At the r²SCAN+rVV10 level, rhombohedral PaLaO$_4$ (R$\bar{3}$m) shows a calculated density of 8.55 g cm⁻³, a ΔE vs. competing phases of -152 meV per atom and a cohesive energy of the solid of 7.75 eV atom⁻¹.